{"formula": "Ru", "sg": "P63/mmc", "case": "H migration by the interstitial mechanism, at the highest saddle for diffusion along [001], H next to 3 Ru", "xc": "DFT-r2SCAN", "closest H-Ru contact [angstrom]": 1.67, "shortest distance from H to any Ru site of the undistorted host lattice [angstrom]": 1.56, "jump length of H [angstrom]": 2.13}